{"formula": "P21/c phase of ZrO₂", "case": "clamped to the polar phase's (011) plane at +1% biaxial strain, in its own lowest orientation", "xc": "DFT (PBEsol)", "remark": "not checked against measurements", "orientationally averaged static dielectric constant, clamped cell": 22.4, "static permittivity normal to the film (at fixed strain, with its long axis in the film's plane and its twofold axis at about 45° to the film's normal)": 24.8, "ε∞ (mean)": 5.38, "lowest eigenvalue of the clamped static dielectric tensor": 17.2, "intermediate principal component of the static permittivity tensor (clamped)": 24.8, "highest principal static k value at fixed strain": 25.1}